- threefold-coordinated Si atom bonded to two Si and one O, close to the HfO2/Si(001) interface, 0.4 Å into the Si from interface 1, the upper (001) face of Si against HfO2, total charge 0, reaction: Si-H + H2O → Si-OH + H2: r2SCAN+rVV10 (remark: one path at one site in one model; the reactants have a lower arrangement; the start differs between HSE06 and r2SCAN; not checked against measurements) IS energy vs. isolated neutral passivated site + H2O(g) 0.10 eV